Task: estimate the HSEsol result for a Fe$_{Rh}$ center in cubic Rh1 V7 in Im-3m (1 out of 4).
Answer: N(E) within ~0.4 eV of E$_{F}$ 0.866 states/eV per atom

Task: estimate the HSE06 hybrid DFT result for a neutral O$_{i}$ center in trigonal N5 Ta1 Ti2 W2 in P3m1 (40-atom supercell).
Answer: N(E) within ~0.4 eV of E$_{F}$ 0.286 states/eV per atom

Task: estimate the r2SCAN meta-GGA result for a neutral Cu vacancy in YCu6O8Cl in Fm-3m (32-atom cell).
Answer: N(E) within ~0.4 eV of E$_{F}$ 0.403 states/eV per atom

Task: estimate the mTASK result for SrPt2B in P3212.
Answer: N(E) within ~0.4 eV of E$_{F}$ 0.319 states/eV per atom

Q: What does HISS give for hexagonal Au1 Mg1 Sc1 in P-62m?
A: The N(E) within ~0.4 eV of E$_{F}$ is 0.624 states/eV per atom.

Task: estimate the HSE06 hybrid DFT result for SrCa2Pt9 in C2/m.
Answer: N(E) within ~0.4 eV of E$_{F}$ 0.426 states/eV per atom

Q: What does r2SCAN meta-GGA give for tetragonal Ga9 In2 Mg1 in P4/mmm?
A: The N(E) within ~0.4 eV of E$_{F}$ is 0.348 states/eV per atom.

Q: What does DFT (PBEsol) give for an Ir$_{Co}$ center in monoclinic cobalt monosilicide in P2$_{1}$/c (1 out of 16)?
A: The N(E) within ~0.4 eV of E$_{F}$ is 0.242 states/eV per atom.

Q: What does r2SCAN+D3(BJ)-ATM give for rhombohedral C1 F3 Sc3 in R-3?
A: The N(E) within ~0.4 eV of E$_{F}$ is 0.391 states/eV per atom.

Task: estimate the DFT (PBEsol) result for a Mn$_{Fe}$ center in orthorhombic Cu1 Fe1 Pt2 in Pmmm (1 out of 8).
Answer: N(E) within ~0.4 eV of E$_{F}$ 0.733 states/eV per atom, spin polarization near E$_{F}$ 7.18 %, net magnetic moment of the simulation cell (spin only) 0.336 μ_B and largest atomic spin magnetic moment 3.712 μ_B

Q: What does DFT-LDA give for tetragonal Cu1 Ge1 Zr1 in I4/mmm?
A: The N(E) within ~0.4 eV of E$_{F}$ is 0.364 states/eV per atom.

Task: estimate the HSE06 hybrid DFT result for tetragonal Ga1 Ir2 Zn2 in P4/mbm.
Answer: N(E) within ~0.4 eV of E$_{F}$ 0.208 states/eV per atom